Calculated properties

Task: estimate the PBEsol (partly with r2SCAN force constants) + T-matrix and Boltzmann transport result for an iodine-on-arsenic substitution in ZB AsGa (defect charge +2, concentration 1e20 cm⁻³, carrier-phonon scattering not included) (remark: the same calculation in r2SCAN missed its lab check on dopants that give free carriers).
Answer: mean phonon-defect scattering rate from the mass change alone (0.5 THz) 0.0078 ns⁻¹, mean phonon-defect scattering rate from the mass change alone (1 THz) 0.18 ns⁻¹, mean phonon-defect scattering rate from the mass change alone (1.5 THz) 2.2 ns⁻¹, mean phonon-defect scattering rate from the mass change alone (2 THz) 12 ns⁻¹, mean phonon-defect scattering rate from the mass change alone (3 THz) 6.3 ns⁻¹ and mean phonon-defect scattering rate from the mass change alone (4 THz) 4.7 ns⁻¹

Q: What does r2SCAN + T-matrix and Boltzmann transport give for Co on In's site in bixbyite In2O3 (Ia-3) (S6-symmetric In site, neutral, 1e20 defects/cm³) (remark: this method missed its lab check)?
A: The mean phonon-defect scattering rate from the mass change alone (0.5 THz) is 0.0037 ns⁻¹, the mean phonon-defect scattering rate from the mass change alone (1 THz) is 0.056 ns⁻¹, the mean phonon-defect scattering rate from the mass change alone (1.5 THz) is 0.29 ns⁻¹, the mean phonon-defect scattering rate from the mass change alone (2 THz) is 0.97 ns⁻¹, the mean phonon-defect scattering rate from the mass change alone (3 THz) is 9.7 ns⁻¹ and the mean phonon-defect scattering rate from the mass change alone (4 THz) is 22 ns⁻¹.